Relaxed structures from a DFT study of these cases:
- a 2-atom Sn cluster on 4H-SiC(0001), with one H on each top Si atom
- a single Sn adatom on 4H-SiC(0001), with one H on each top Si atom
- a 3-atom Sn cluster on 4H-SiC(0001), with one H on each top Si atom
- a 4-atom Sn cluster on 4H-SiC(0001), with one H on each top Si atom
- a 5-atom Sn cluster on 4H-SiC(0001), with one H on each top Si atom
- a 6-atom Sn cluster on 4H-SiC(0001), with one H on each top Si atom

They can include metastable forms and reference structures, such as a clean host or a free molecule. Learned potentials proposed many of the starting structures, and made any amorphous part.

A slab (C48H24Si48Sn, net moment 2 μB), relaxed in r2SCAN+rVV10 with the first 36 atoms held:
121
Lattice="10.6518 0 0 -5.3259 9.2248 0 0 0 29.3" pbc="T T F"
H 0 0 2
H 5.326 0 2
H 2.663 1.537 2
H 7.989 1.537 2
H 0 3.075 2
H 5.326 3.075 2
H -2.663 4.612 2
H 2.663 4.612 2
H 0 6.15 2
H 5.326 6.15 2
H -2.663 7.687 2
H 2.663 7.687 2
C 0 0 3.098
C 5.326 0 3.098
C 2.663 1.537 3.098
C 7.989 1.537 3.098
C 0 3.075 3.098
C 5.326 3.075 3.098
C -2.663 4.612 3.098
C 2.663 4.612 3.098
C 0 6.15 3.098
C 5.326 6.15 3.098
C -2.663 7.687 3.098
C 2.663 7.687 3.098
Si 3.551 0 3.729
Si 8.876 0 3.729
Si 0.888 1.537 3.729
Si 6.214 1.537 3.729
Si -1.775 3.075 3.729
Si 3.551 3.075 3.729
Si 0.888 4.612 3.729
Si 6.214 4.612 3.729
Si -1.775 6.15 3.729
Si 3.551 6.15 3.729
Si -4.438 7.687 3.729
Si 0.888 7.687 3.729
C 3.551 0 5.617
C 8.877 0 5.617
C 0.888 1.537 5.617
C 6.214 1.537 5.617
C -1.775 3.075 5.617
C 3.551 3.075 5.617
C 0.888 4.612 5.617
C 6.214 4.612 5.617
C -1.775 6.15 5.617
C 3.551 6.15 5.617
C -4.438 7.687 5.617
C 0.888 7.687 5.617
Si 0.001 0.001 6.245
Si 5.326 0 6.245
Si 2.663 1.538 6.245
Si 7.989 1.538 6.246
Si 0.001 3.075 6.245
Si 5.326 3.075 6.245
Si -2.662 4.612 6.245
Si 2.663 4.613 6.245
Si 0.001 6.15 6.246
Si 5.326 6.15 6.245
Si -2.662 7.688 6.245
Si 2.663 7.688 6.245
C 0.001 0.001 8.129
C 5.327 0 8.128
C 2.663 1.538 8.128
C 7.99 1.538 8.128
C 0.001 3.075 8.128
C 5.327 3.075 8.129
C -2.662 4.612 8.129
C 2.663 4.613 8.129
C 0.001 6.15 8.128
C 5.327 6.15 8.13
C -2.662 7.688 8.129
C 2.663 7.688 8.129
Si 1.776 0.001 8.765
Si 7.101 0.002 8.764
Si -0.887 1.539 8.764
Si 4.439 1.537 8.764
Si 1.775 3.075 8.764
Si 7.102 3.075 8.765
Si -0.886 4.613 8.764
Si 4.437 4.61 8.759
Si -3.546 6.15 8.759
Si 1.776 6.151 8.765
Si -0.886 7.688 8.764
Si 4.437 7.691 8.76
C 1.776 0 10.656
C 7.102 0.001 10.655
C -0.888 1.538 10.655
C 4.438 1.538 10.655
C 1.776 3.075 10.655
C 7.102 3.076 10.656
C -0.886 4.613 10.655
C 4.437 4.61 10.656
C -3.546 6.15 10.656
C 1.776 6.15 10.656
C -0.886 7.688 10.655
C 4.437 7.691 10.656
Si 5.327 6.15 11.216
Si 0.002 0.005 11.278
Si 5.327 0 11.274
Si 2.664 1.538 11.275
Si 7.99 1.538 11.275
Si 0 3.075 11.274
Si 5.328 3.071 11.278
Si -2.659 4.609 11.278
Si 2.659 4.612 11.278
Si 0 6.15 11.275
Si -2.659 7.691 11.278
Si 2.659 7.688 11.278
H 5.328 6.148 12.739
H 5.327 0 12.763
H 2.664 1.539 12.764
H 7.99 1.537 12.764
H 0.001 3.075 12.763
H 5.323 3.078 12.767
H -2.662 4.617 12.767
H 2.668 4.611 12.767
H 0 6.15 12.764
H -2.662 7.684 12.767
H 2.667 7.69 12.767
H 5.323 9.223 12.767
Sn 5.321 6.161 14.816

A slab (C48H24Si48Sn, net moment 2 μB), relaxed in r2SCAN+rVV10 with the first 36 atoms held:
121
Lattice="10.6518 0 0 -5.3259 9.2248 0 0 0 29.3" pbc="T T F"
H 0 0 2
H 5.326 0 2
H 2.663 1.537 2
H 7.989 1.537 2
H 0 3.075 2
H 5.326 3.075 2
H -2.663 4.612 2
H 2.663 4.612 2
H 0 6.15 2
H 5.326 6.15 2
H -2.663 7.687 2
H 2.663 7.687 2
C 0 0 3.098
C 5.326 0 3.098
C 2.663 1.537 3.098
C 7.989 1.537 3.098
C 0 3.075 3.098
C 5.326 3.075 3.098
C -2.663 4.612 3.098
C 2.663 4.612 3.098
C 0 6.15 3.098
C 5.326 6.15 3.098
C -2.663 7.687 3.098
C 2.663 7.687 3.098
Si 3.551 0 3.729
Si 8.876 0 3.729
Si 0.888 1.537 3.729
Si 6.214 1.537 3.729
Si -1.775 3.075 3.729
Si 3.551 3.075 3.729
Si 0.888 4.612 3.729
Si 6.214 4.612 3.729
Si -1.775 6.15 3.729
Si 3.551 6.15 3.729
Si -4.438 7.687 3.729
Si 0.888 7.687 3.729
C 3.551 0 5.617
C 8.877 0 5.617
C 0.888 1.537 5.617
C 6.214 1.537 5.617
C -1.775 3.075 5.617
C 3.551 3.075 5.617
C 0.888 4.612 5.617
C 6.214 4.612 5.617
C -1.775 6.15 5.617
C 3.551 6.15 5.617
C -4.438 7.687 5.617
C 0.888 7.687 5.617
Si 0 -0.001 6.245
Si 5.326 0 6.245
Si 2.664 1.537 6.245
Si 7.989 1.537 6.245
Si 0 3.075 6.245
Si 5.327 3.075 6.245
Si -2.663 4.612 6.245
Si 2.664 4.612 6.245
Si 5.326 6.15 6.245
Si 0 6.15 6.245
Si -2.663 7.687 6.246
Si 2.663 7.687 6.246
C 0 -0.001 8.129
C 5.326 0 8.128
C 2.664 1.537 8.129
C 7.989 1.537 8.129
C 0 3.075 8.13
C 5.327 3.075 8.128
C -2.663 4.612 8.128
C 2.664 4.613 8.129
C 5.326 6.15 8.128
C 0 6.15 8.128
C -2.663 7.688 8.129
C 2.663 7.687 8.128
Si 1.776 -0.001 8.765
Si 4.44 1.537 8.764
Si 9.763 1.534 8.759
Si 1.779 3.075 8.759
Si 7.101 3.075 8.765
Si -0.889 4.615 8.759
Si 4.44 4.612 8.764
Si -3.551 6.151 8.764
Si 1.776 6.15 8.765
Si -0.888 7.688 8.764
Si 4.438 7.686 8.764
Si 1.775 9.224 8.764
C 1.776 0 10.656
C 7.101 -0.001 10.655
C 4.439 1.538 10.655
C 9.763 1.534 10.657
C 1.779 3.075 10.656
C 7.102 3.075 10.656
C -0.889 4.615 10.655
C 4.439 4.612 10.655
C 1.776 6.15 10.656
C -3.55 6.15 10.655
C -0.888 7.688 10.655
C 4.438 7.687 10.655
Si 0 3.075 11.216
Si 5.326 0 11.274
Si 2.666 1.534 11.278
Si 7.984 1.537 11.278
Si 5.326 3.075 11.275
Si 2.666 4.616 11.278
Si 7.985 4.613 11.277
Si 5.326 6.15 11.274
Si 0.002 6.154 11.277
Si -2.662 7.687 11.275
Si 2.664 7.688 11.275
Si -5.324 9.22 11.278
H -0.001 3.081 12.738
H 5.326 0 12.763
H 10.649 0.001 12.767
H 2.664 1.541 12.767
H 7.992 1.535 12.767
H 5.326 3.075 12.764
H -2.658 4.614 12.767
H 2.663 4.609 12.767
H -0.003 6.146 12.766
H 5.326 6.15 12.763
H -2.662 7.686 12.764
H 2.664 7.688 12.764
Sn -0.013 3.09 14.812

A slab (C48H24Si48Sn, net moment 2 μB), relaxed in PBEsol with the first 36 atoms held:
121
Lattice="10.6518 0 0 -5.3259 9.2248 0 0 0 29.3" pbc="T T F"
H 0 0 2
H 5.326 0 2
H 2.663 1.537 2
H 7.989 1.537 2
H 0 3.075 2
H 5.326 3.075 2
H -2.663 4.612 2
H 2.663 4.612 2
H 0 6.15 2
H 5.326 6.15 2
H -2.663 7.687 2
H 2.663 7.687 2
C 0 0 3.098
C 5.326 0 3.098
C 2.663 1.537 3.098
C 7.989 1.537 3.098
C 0 3.075 3.098
C 5.326 3.075 3.098
C -2.663 4.612 3.098
C 2.663 4.612 3.098
C 0 6.15 3.098
C 5.326 6.15 3.098
C -2.663 7.687 3.098
C 2.663 7.687 3.098
Si 3.551 0 3.729
Si 8.876 0 3.729
Si 0.888 1.537 3.729
Si 6.214 1.537 3.729
Si -1.775 3.075 3.729
Si 3.551 3.075 3.729
Si 0.888 4.612 3.729
Si 6.214 4.612 3.729
Si -1.775 6.15 3.729
Si 3.551 6.15 3.729
Si -4.438 7.687 3.729
Si 0.888 7.687 3.729
C 3.551 0 5.617
C 8.877 0 5.617
C 0.888 1.538 5.617
C 6.214 1.537 5.617
C -1.775 3.074 5.617
C 3.551 3.075 5.617
C 0.887 4.612 5.617
C 6.214 4.612 5.617
C -1.775 6.15 5.617
C 3.551 6.15 5.617
C -4.438 7.687 5.617
C 0.887 7.687 5.617
Si 0.001 0 6.246
Si 5.326 0 6.248
Si 2.663 1.537 6.248
Si 7.989 1.537 6.248
Si 0 3.075 6.248
Si 5.326 3.074 6.246
Si -2.662 4.612 6.246
Si 2.662 4.612 6.246
Si 0 6.15 6.248
Si 5.326 6.149 6.246
Si -2.662 7.688 6.246
Si 2.662 7.687 6.246
C 0.001 0.001 8.131
C 5.326 0 8.132
C 2.663 1.537 8.132
C 7.989 1.537 8.132
C 0 3.075 8.132
C 5.327 3.073 8.131
C -2.662 4.611 8.131
C 2.662 4.612 8.131
C 0 6.149 8.132
C 5.326 6.149 8.133
C -2.662 7.688 8.131
C 2.662 7.687 8.131
Si 1.776 0 8.769
Si 7.101 0 8.769
Si -0.888 1.538 8.768
Si 4.438 1.536 8.768
Si 1.775 3.074 8.768
Si 7.101 3.074 8.769
Si -0.887 4.612 8.769
Si 4.436 4.608 8.761
Si -3.546 6.149 8.761
Si 1.775 6.149 8.769
Si -0.887 7.687 8.769
Si 4.436 7.691 8.761
C 1.775 -0.001 10.662
C 7.101 0 10.66
C -0.888 1.538 10.66
C 4.438 1.537 10.66
C 1.775 3.074 10.66
C 7.101 3.075 10.662
C -0.887 4.612 10.66
C 4.436 4.607 10.658
C -3.545 6.149 10.658
C 1.776 6.149 10.662
C -0.887 7.687 10.66
C 4.436 7.691 10.658
Si 5.326 6.149 11.21
Si 0.002 0.003 11.284
Si 5.326 0 11.279
Si 2.664 1.538 11.28
Si 7.989 1.537 11.28
Si 0 3.075 11.279
Si 5.328 3.071 11.284
Si -2.66 4.609 11.284
Si 2.659 4.612 11.284
Si 0 6.15 11.28
Si -2.661 7.69 11.284
Si 2.659 7.688 11.284
H 5.328 6.145 12.749
H 5.326 0 12.782
H 2.664 1.538 12.782
H 7.99 1.536 12.783
H 0 3.075 12.782
H 5.32 3.087 12.788
H -2.671 4.624 12.788
H 2.678 4.613 12.788
H -0.001 6.149 12.783
H -2.671 7.675 12.788
H 2.678 7.686 12.788
H 5.319 9.211 12.788
Sn 5.315 6.172 14.773

A slab (C48H24Si48Sn, net moment 2 μB), relaxed in rev-vdW-DF2 with the first 36 atoms held:
121
Lattice="10.6518 0 0 -5.3259 9.2248 0 0 0 29.3" pbc="T T F"
H 0 0 2
H 5.326 0 2
H 2.663 1.537 2
H 7.989 1.537 2
H 0 3.075 2
H 5.326 3.075 2
H -2.663 4.612 2
H 2.663 4.612 2
H 0 6.15 2
H 5.326 6.15 2
H -2.663 7.687 2
H 2.663 7.687 2
C 0 0 3.098
C 5.326 0 3.098
C 2.663 1.537 3.098
C 7.989 1.537 3.098
C 0 3.075 3.098
C 5.326 3.075 3.098
C -2.663 4.612 3.098
C 2.663 4.612 3.098
C 0 6.15 3.098
C 5.326 6.15 3.098
C -2.663 7.687 3.098
C 2.663 7.687 3.098
Si 3.551 0 3.729
Si 8.876 0 3.729
Si 0.888 1.537 3.729
Si 6.214 1.537 3.729
Si -1.775 3.075 3.729
Si 3.551 3.075 3.729
Si 0.888 4.612 3.729
Si 6.214 4.612 3.729
Si -1.775 6.15 3.729
Si 3.551 6.15 3.729
Si -4.438 7.687 3.729
Si 0.888 7.687 3.729
C 3.551 0 5.624
C 8.876 0 5.624
C 0.888 1.537 5.624
C 6.214 1.537 5.624
C -1.775 3.075 5.624
C 3.551 3.075 5.624
C 0.888 4.612 5.624
C 6.214 4.612 5.625
C -1.775 6.15 5.624
C 3.551 6.15 5.625
C -4.438 7.687 5.625
C 0.888 7.687 5.624
Si 0 0 6.259
Si 5.326 0 6.259
Si 2.663 1.537 6.26
Si 7.989 1.538 6.26
Si 0 3.075 6.259
Si 5.326 3.075 6.259
Si -2.662 4.612 6.259
Si 2.663 4.612 6.259
Si 0.001 6.15 6.259
Si 5.326 6.15 6.259
Si -2.662 7.687 6.259
Si 2.663 7.687 6.259
C 0 0.001 8.15
C 5.326 0 8.149
C 2.663 1.537 8.149
C 7.989 1.538 8.149
C 0 3.075 8.149
C 5.326 3.074 8.15
C -2.662 4.612 8.149
C 2.663 4.612 8.15
C 0.001 6.15 8.149
C -2.662 7.688 8.15
C 2.662 7.688 8.15
C 5.326 6.15 8.151
Si 1.776 0 8.791
Si 7.101 0.001 8.79
Si -0.888 1.539 8.79
Si 4.438 1.536 8.79
Si 1.775 3.074 8.79
Si 7.102 3.075 8.791
Si -0.886 4.612 8.79
Si 4.437 4.609 8.785
Si -3.547 6.15 8.785
Si 1.776 6.15 8.791
Si -0.886 7.687 8.79
Si 4.437 7.69 8.785
C 1.776 0 10.69
C 7.101 0.001 10.688
C -0.888 1.538 10.688
C 4.438 1.537 10.688
C 1.776 3.074 10.688
C 7.101 3.075 10.69
C -0.886 4.613 10.688
C 4.436 4.608 10.689
C -3.546 6.15 10.689
C 1.776 6.15 10.69
C -0.886 7.687 10.688
C 4.436 7.691 10.69
Si 0.002 0.005 11.319
Si 5.326 0 11.314
Si 2.664 1.538 11.316
Si 7.989 1.537 11.315
Si 0 3.075 11.314
Si 5.328 3.07 11.318
Si -2.659 4.609 11.318
Si 2.658 4.611 11.318
Si 0 6.15 11.315
Si 5.326 6.15 11.255
Si -2.659 7.691 11.319
Si 2.658 7.688 11.318
H 5.326 0 12.814
H 10.648 -0.001 12.818
H 2.664 1.538 12.815
H 7.99 1.536 12.815
H 0 3.075 12.813
H 5.322 3.076 12.817
H -2.662 4.616 12.817
H 2.667 4.609 12.817
H -0.001 6.15 12.815
H 5.328 6.147 12.786
H -2.661 7.683 12.818
H 2.666 7.691 12.817
Sn 5.321 6.16 14.874

A slab (C48H24Si48Sn2, net moment 2 μB), relaxed in r2SCAN+rVV10 with the first 36 atoms held:
122
Lattice="10.6518 0 0 -5.3259 9.2248 0 0 0 29.3" pbc="T T F"
H 0 0 2
H 5.326 0 2
H 2.663 1.537 2
H 7.989 1.537 2
H 0 3.075 2
H 5.326 3.075 2
H -2.663 4.612 2
H 2.663 4.612 2
H 0 6.15 2
H 5.326 6.15 2
H -2.663 7.687 2
H 2.663 7.687 2
C 0 0 3.098
C 5.326 0 3.098
C 2.663 1.537 3.098
C 7.989 1.537 3.098
C 0 3.075 3.098
C 5.326 3.075 3.098
C -2.663 4.612 3.098
C 2.663 4.612 3.098
C 0 6.15 3.098
C 5.326 6.15 3.098
C -2.663 7.687 3.098
C 2.663 7.687 3.098
Si 3.551 0 3.729
Si 8.876 0 3.729
Si 0.888 1.537 3.729
Si 6.214 1.537 3.729
Si -1.775 3.075 3.729
Si 3.551 3.075 3.729
Si 0.888 4.612 3.729
Si 6.214 4.612 3.729
Si -1.775 6.15 3.729
Si 3.551 6.15 3.729
Si -4.438 7.687 3.729
Si 0.888 7.687 3.729
C 3.551 0 5.617
C 8.877 0 5.617
C 0.888 1.537 5.617
C 6.214 1.537 5.617
C -1.775 3.075 5.617
C 3.551 3.075 5.617
C 0.888 4.612 5.617
C 6.214 4.612 5.617
C -1.775 6.15 5.617
C 3.551 6.15 5.617
C -4.437 7.687 5.617
C 0.888 7.687 5.617
Si 0 -0.001 6.245
Si 5.326 0 6.245
Si 2.663 1.537 6.245
Si 7.989 1.537 6.245
Si 0 3.075 6.244
Si 5.326 3.075 6.245
Si -2.663 4.612 6.245
Si 2.663 4.613 6.245
Si 0 6.15 6.245
Si 5.326 6.15 6.245
Si -2.662 7.687 6.245
Si 2.663 7.687 6.245
C 0.001 -0.001 8.128
C 5.326 0 8.129
C 2.664 1.537 8.128
C 7.989 1.537 8.128
C 0.001 3.074 8.128
C 5.326 3.075 8.128
C -2.663 4.612 8.128
C 2.663 4.613 8.128
C 0.001 6.15 8.128
C 5.326 6.15 8.128
C -2.662 7.688 8.128
C 2.663 7.687 8.129
Si 1.776 0 8.763
Si 7.101 -0.001 8.763
Si -0.887 1.536 8.759
Si 4.438 1.538 8.763
Si 1.777 3.075 8.76
Si 7.101 3.074 8.761
Si -0.887 4.612 8.759
Si 4.438 4.613 8.762
Si -3.551 6.151 8.76
Si 1.776 6.15 8.763
Si -0.887 7.687 8.763
Si 4.438 7.687 8.763
C 1.775 0 10.655
C 7.101 -0.001 10.656
C -0.888 1.536 10.651
C 4.439 1.536 10.655
C 1.779 3.075 10.651
C 7.101 3.074 10.653
C -0.888 4.611 10.652
C 4.439 4.612 10.654
C 1.774 6.149 10.656
C -3.551 6.151 10.651
C -0.888 7.686 10.655
C 4.438 7.687 10.656
Si 0 0 11.271
Si 5.325 -0.001 11.274
Si 2.663 1.538 11.272
Si 7.989 1.537 11.267
Si 0.003 3.073 11.258
Si 5.325 3.074 11.273
Si 2.664 4.612 11.272
Si 7.987 4.613 11.262
Si -0.001 6.149 11.271
Si 5.326 6.149 11.272
Si -2.664 7.687 11.271
Si 2.663 7.686 11.273
H -0.003 0.006 12.761
H 5.326 -0.001 12.763
H 2.66 1.542 12.762
H 7.993 1.545 12.761
H 0.005 3.069 12.752
H 5.331 3.074 12.762
H 2.66 4.608 12.762
H 7.984 4.614 12.756
H -0.006 6.141 12.763
H 5.331 6.147 12.761
H -2.664 7.682 12.761
H 2.662 7.687 12.763
Sn 7.958 3.313 15.423
Sn -0.018 3.987 15.46

A slab (C48H24Si48Sn2, net moment 2 μB), relaxed in r2SCAN+rVV10 with the first 36 atoms held:
122
Lattice="10.6518 0 0 -5.3259 9.2248 0 0 0 29.3" pbc="T T F"
H 0 0 2
H 5.326 0 2
H 2.663 1.537 2
H 7.989 1.537 2
H 0 3.075 2
H 5.326 3.075 2
H -2.663 4.612 2
H 2.663 4.612 2
H 0 6.15 2
H 5.326 6.15 2
H -2.663 7.687 2
H 2.663 7.687 2
C 0 0 3.098
C 5.326 0 3.098
C 2.663 1.537 3.098
C 7.989 1.537 3.098
C 0 3.075 3.098
C 5.326 3.075 3.098
C -2.663 4.612 3.098
C 2.663 4.612 3.098
C 0 6.15 3.098
C 5.326 6.15 3.098
C -2.663 7.687 3.098
C 2.663 7.687 3.098
Si 3.551 0 3.729
Si 8.876 0 3.729
Si 0.888 1.537 3.729
Si 6.214 1.537 3.729
Si -1.775 3.075 3.729
Si 3.551 3.075 3.729
Si 0.888 4.612 3.729
Si 6.214 4.612 3.729
Si -1.775 6.15 3.729
Si 3.551 6.15 3.729
Si -4.438 7.687 3.729
Si 0.888 7.687 3.729
C 3.551 0 5.617
C 8.877 0 5.617
C 0.888 1.537 5.617
C 6.214 1.537 5.617
C -1.774 3.075 5.617
C 3.551 3.075 5.617
C 0.889 4.613 5.617
C 6.214 4.612 5.617
C 3.552 6.15 5.617
C -1.774 6.15 5.617
C -4.437 7.687 5.617
C 0.888 7.687 5.617
Si 0.001 -0.001 6.245
Si 5.326 0 6.245
Si 2.663 1.538 6.246
Si 7.99 1.537 6.245
Si 0.001 3.075 6.245
Si 5.326 3.075 6.245
Si -2.662 4.613 6.245
Si 2.664 4.612 6.246
Si 0.001 6.15 6.245
Si 5.327 6.15 6.246
Si -2.662 7.687 6.246
Si 2.664 7.687 6.245
C 5.327 0 8.128
C 2.664 1.538 8.129
C 7.99 1.538 8.128
C 0.002 3.075 8.128
C 5.327 3.075 8.128
C -2.661 4.613 8.128
C 2.665 4.613 8.13
C 5.327 6.15 8.13
C 0.002 6.15 8.129
C -2.662 7.687 8.129
C 2.664 7.687 8.129
C -5.324 9.224 8.128
Si 1.776 0 8.765
Si 7.103 -0.001 8.761
Si -0.885 1.537 8.761
Si 4.439 1.538 8.763
Si 1.776 3.075 8.764
Si 7.102 3.076 8.761
Si -0.886 4.612 8.764
Si 4.439 4.612 8.765
Si 1.777 6.15 8.765
Si -3.549 6.15 8.765
Si -0.887 7.687 8.763
Si 4.44 7.687 8.765
C 1.777 0 10.656
C 7.103 0 10.654
C -0.883 1.537 10.651
C 4.439 1.537 10.655
C 1.778 3.076 10.656
C 7.103 3.076 10.652
C -0.886 4.614 10.656
C 4.441 4.611 10.657
C -3.549 6.15 10.658
C 1.778 6.15 10.658
C -0.886 7.687 10.654
C 4.44 7.687 10.657
Si 0.002 0 11.275
Si 5.326 -0.001 11.266
Si 2.664 1.537 11.276
Si 7.994 1.539 11.257
Si 0.002 3.075 11.272
Si 5.328 3.074 11.271
Si -2.661 4.612 11.273
Si 2.665 4.612 11.275
Si 5.327 6.15 11.275
Si 0.002 6.151 11.274
Si -2.661 7.689 11.274
Si 2.665 7.688 11.274
H -0.003 0.004 12.765
H 5.323 0 12.763
H 2.667 1.537 12.766
H 7.992 1.542 12.755
H 0.001 3.072 12.762
H 5.331 3.066 12.765
H 2.667 4.612 12.765
H 7.988 4.606 12.764
H 5.326 6.149 12.765
H 0.001 6.155 12.764
H -2.658 7.689 12.765
H 2.662 7.694 12.766
Sn 8.02 1.018 15.405
Sn 5.262 1.12 15.443

A slab (C48H24Si48Sn2, net moment 2 μB), relaxed in PBEsol with the first 36 atoms held:
122
Lattice="10.6518 0 0 -5.3259 9.2248 0 0 0 29.3" pbc="T T F"
H 0 0 2
H 5.326 0 2
H 2.663 1.537 2
H 7.989 1.537 2
H 0 3.075 2
H 5.326 3.075 2
H -2.663 4.612 2
H 2.663 4.612 2
H 0 6.15 2
H 5.326 6.15 2
H -2.663 7.687 2
H 2.663 7.687 2
C 0 0 3.098
C 5.326 0 3.098
C 2.663 1.537 3.098
C 7.989 1.537 3.098
C 0 3.075 3.098
C 5.326 3.075 3.098
C -2.663 4.612 3.098
C 2.663 4.612 3.098
C 0 6.15 3.098
C 5.326 6.15 3.098
C -2.663 7.687 3.098
C 2.663 7.687 3.098
Si 3.551 0 3.729
Si 8.876 0 3.729
Si 0.888 1.537 3.729
Si 6.214 1.537 3.729
Si -1.775 3.075 3.729
Si 3.551 3.075 3.729
Si 0.888 4.612 3.729
Si 6.214 4.612 3.729
Si -1.775 6.15 3.729
Si 3.551 6.15 3.729
Si -4.438 7.687 3.729
Si 0.888 7.687 3.729
C 3.55 0 5.617
C 8.876 -0.001 5.617
C 0.888 1.537 5.617
C 6.213 1.537 5.617
C -1.775 3.075 5.617
C 3.551 3.075 5.617
C 0.889 4.613 5.617
C 6.214 4.612 5.618
C 3.551 6.149 5.618
C -1.775 6.15 5.617
C -4.438 7.686 5.617
C 0.888 7.687 5.618
Si 0 -0.001 6.246
Si 5.326 -0.001 6.246
Si 2.663 1.537 6.247
Si 7.989 1.537 6.245
Si 0 3.075 6.246
Si 5.326 3.075 6.246
Si -2.662 4.613 6.247
Si 2.663 4.612 6.248
Si 0 6.149 6.247
Si 5.326 6.149 6.248
Si -2.663 7.687 6.247
Si 2.663 7.686 6.247
C 5.326 -0.001 8.131
C 2.663 1.537 8.132
C 7.99 1.537 8.131
C 0.001 3.076 8.131
C 5.327 3.075 8.131
C -2.662 4.613 8.132
C 2.664 4.612 8.134
C 0.001 6.15 8.133
C 5.326 6.149 8.133
C -2.663 7.687 8.132
C 2.664 7.686 8.132
C -5.326 9.223 8.131
Si 1.775 0 8.767
Si 7.102 -0.001 8.762
Si -0.885 1.537 8.763
Si 4.438 1.538 8.764
Si 1.775 3.074 8.768
Si 7.102 3.076 8.763
Si -0.887 4.612 8.768
Si 4.439 4.612 8.768
Si -3.55 6.15 8.768
Si 1.776 6.149 8.769
Si -0.888 7.686 8.766
Si 4.438 7.687 8.768
C -0.882 1.537 10.656
C 4.436 1.538 10.656
C 1.777 3.076 10.661
C 7.101 3.077 10.658
C -0.887 4.614 10.662
C 4.439 4.612 10.663
C -3.551 6.149 10.661
C 1.776 6.15 10.662
C -0.89 7.685 10.66
C 4.438 7.686 10.662
C -3.55 9.223 10.66
C 1.776 9.223 10.658
Si 5.324 0 11.262
Si 2.661 1.536 11.28
Si 7.994 1.538 11.256
Si 0.001 3.075 11.277
Si 5.326 3.072 11.273
Si -2.662 4.613 11.279
Si 2.663 4.612 11.282
Si 5.326 6.149 11.28
Si 0.001 6.15 11.28
Si -2.664 7.687 11.28
Si 2.664 7.687 11.279
Si -5.325 9.223 11.28
H 5.323 0.018 12.779
H 10.648 0.002 12.784
H 2.674 1.535 12.784
H 7.987 1.54 12.776
H -0.004 3.071 12.781
H 5.324 3.053 12.783
H 2.666 4.61 12.785
H 7.985 4.607 12.782
H 5.328 6.148 12.783
H 0 6.161 12.783
H -2.66 7.685 12.782
H 2.656 7.699 12.785
Sn 8.143 0.992 15.237
Sn 5.381 1.172 15.175

A slab (C48H24Si48Sn2, net moment 2 μB), relaxed in rev-vdW-DF2 with the first 36 atoms held:
122
Lattice="10.6518 0 0 -5.3259 9.2248 0 0 0 29.3" pbc="T T F"
H 0 0 2
H 5.326 0 2
H 2.663 1.537 2
H 7.989 1.537 2
H 0 3.075 2
H 5.326 3.075 2
H -2.663 4.612 2
H 2.663 4.612 2
H 0 6.15 2
H 5.326 6.15 2
H -2.663 7.687 2
H 2.663 7.687 2
C 0 0 3.098
C 5.326 0 3.098
C 2.663 1.537 3.098
C 7.989 1.537 3.098
C 0 3.075 3.098
C 5.326 3.075 3.098
C -2.663 4.612 3.098
C 2.663 4.612 3.098
C 0 6.15 3.098
C 5.326 6.15 3.098
C -2.663 7.687 3.098
C 2.663 7.687 3.098
Si 3.551 0 3.729
Si 8.876 0 3.729
Si 0.888 1.537 3.729
Si 6.214 1.537 3.729
Si -1.775 3.075 3.729
Si 3.551 3.075 3.729
Si 0.888 4.612 3.729
Si 6.214 4.612 3.729
Si -1.775 6.15 3.729
Si 3.551 6.15 3.729
Si -4.438 7.687 3.729
Si 0.888 7.687 3.729
C 3.551 0 5.624
C 8.877 0 5.624
C 0.888 1.537 5.624
C 6.214 1.537 5.624
C -1.775 3.075 5.624
C 3.551 3.075 5.624
C 0.888 4.612 5.624
C 6.214 4.612 5.624
C -1.775 6.15 5.624
C 3.551 6.15 5.624
C -4.438 7.687 5.624
C 0.888 7.687 5.624
Si 0 -0.001 6.259
Si 5.326 0 6.259
Si 2.663 1.537 6.26
Si 7.989 1.537 6.259
Si 0 3.075 6.259
Si 5.326 3.075 6.259
Si -2.662 4.613 6.259
Si 2.663 4.612 6.26
Si 0 6.149 6.26
Si 5.326 6.15 6.26
Si -2.663 7.687 6.26
Si 2.663 7.687 6.259
C 5.326 0 8.149
C 2.663 1.538 8.15
C 7.989 1.538 8.149
C 0.001 3.075 8.149
C 5.326 3.075 8.149
C -2.662 4.613 8.149
C -2.663 7.687 8.15
C 2.664 7.687 8.15
C -5.325 9.224 8.149
C 2.663 4.612 8.15
C 0.001 6.149 8.15
C 5.326 6.15 8.151
Si 1.776 0 8.79
Si 7.102 -0.001 8.787
Si -0.886 1.537 8.787
Si 4.438 1.538 8.789
Si 1.775 3.075 8.791
Si 7.101 3.076 8.787
Si -0.887 4.612 8.791
Si 4.438 4.612 8.791
Si -3.55 6.15 8.791
Si 1.776 6.15 8.791
Si -0.888 7.686 8.789
Si 4.439 7.687 8.791
C 1.776 -0.001 10.689
C 7.101 -0.001 10.687
C -0.885 1.537 10.685
C 4.437 1.537 10.689
C 1.775 3.075 10.691
C 7.101 3.077 10.686
C -0.888 4.612 10.691
C 4.438 4.612 10.691
C -3.55 6.15 10.691
C 1.776 6.15 10.691
C -0.888 7.686 10.688
C 4.438 7.687 10.691
Si 0.001 -0.001 11.315
Si 5.325 -0.001 11.306
Si 2.662 1.537 11.317
Si 7.992 1.539 11.298
Si 0 3.074 11.315
Si 5.326 3.074 11.311
Si -2.663 4.612 11.315
Si 2.663 4.612 11.316
Si 5.326 6.15 11.316
Si 0 6.15 11.315
Si -2.663 7.688 11.315
Si 2.663 7.687 11.314
H -0.001 0.003 12.815
H 5.325 -0.001 12.812
H 2.664 1.536 12.816
H 7.992 1.543 12.806
H -0.006 3.069 12.816
H 5.326 3.07 12.814
H 2.664 4.612 12.816
H 7.986 4.605 12.815
H 5.326 6.149 12.816
H 0 6.154 12.815
H -2.66 7.688 12.815
H 2.658 7.694 12.816
Sn 8.166 0.993 15.464
Sn 5.372 1.13 15.484
